With GAM, we obtain for the NiIn3 (100) surface in P42/mnm, #136 (thickness t = 6.8 Å) a calculated band gap of 0.00 eV.
With MS1, we obtain for the Ba5As2 (001) surface in C2/c, #15 (thickness t = 12.9 Å) a work function φ of 2.32 eV.
With optB86b-vdW, we obtain for Ti2WMn3 in P4/mmm, #123 (remark: doubtful: the average over energy may be far from the value at the Fermi level itself, and can even change the other way) a N(E) within ~0.4 eV of E_F of 0.678 states/eV per atom.
With DFT (PBEsol), we obtain for a neutral vacant indium site in Y6FeIn2 in P-62m, #189 (27 atoms/cell) a mean outward displacement of first-shell atoms from the defect site of -0.098 Å and a displacement d_max of the most displaced host atom of 0.574 Å.
Calculations on WCo2Al in P4/mmm with r2SCAN+rVV10 yield a N(E) within ~0.2 eV of E_F of 0.365 states/eV per atom and a mean Fermi velocity ⟨v_F⟩ of 4.636 10⁵ m/s.
With DFT (PBEsol), we obtain for the ordered In0.25Ga0.75P0.5As0.5 (010) surface in Cm, #8 (thickness t = 6.0 Å) a surface formation energy of 0.76 J m-2.
With DFT-LDA, we obtain for In6TeSe3S4 in P1 a N(E) within ~0.4 eV of E_F of 0.209 states/eV per atom.
Calculations on tin at the arsenic position in ZrPt5As in P4/mmm, #123 (1/4 substitution) with r2SCAN+D3(BJ) yield a N(E) within ~0.4 eV of E_F of 0.382 states/eV per atom.